Simulation summary

| Formula | Symmetry | Case | Functional | Remark | Result |
|---|---|---|---|---|---|
| InGa2AlSb4 | Cm | - | PBE+D3 | doubtful: it includes the strain energy of another functional's geometry | formation energy -0.15 eV per atom |
| LaTe3 | Cmcm | 2D slab, 2 layers | PBE+D3(BJ) | doubtful | density of states within about 0.2 eV of the Fermi level 0.258 states/eV per atom |
| SnSi3O8 | P2 | - | PBE+D3 | - | mean electron effective mass 0.35 electron masses |
| GaAl2PAs2 | P3m1 | - | HSE06@PBE | - | calculated band gap 1.93 eV |
| GeSi3H | - | sheet, with F for the outermost H | HSE06@PBE | - | calculated smallest direct gap 1.188 eV |
| InGaNAs | R3m | - | PBE+D3 | - | density of states within about 0.4 eV of the Fermi level 0.309 states/eV per atom |
| Ga3PAs2 | P3m1 | neutral As vacancy (site 2 of 2), 24-atom cell, from the pure elements | SCAN | doubtful: it includes the strain energy of another functional's geometry | formation energy 3.48 eV |
| (010) Ba2AlAs surface | Amm2 | 7.6 Å film | DFT-PBE | - | density of states within about 0.2 eV of the Fermi level 1.013 states/eV per atom |
| GeSi3 | R3m | (11-20) surface, 9.7 Å film, hydrogen-capped | DFT-PBE | - | electron affinity 3.47 eV |
| CaMg9Fe2 | P6/mmm | - | DFT (LDA) | doubtful: it includes the strain energy of another functional's geometry | formation energy 0.22 eV per atom |
| PtNiSi2 | Pmc21 | (010) surface, 5.7 Å film | DFT-PBE | doubtful: it includes the strain energy of another functional's geometry | surface energy 2.05 J/m² |
| BSb | - | 2D slab | DFT-PBE | - | ionization potential 4.51 eV |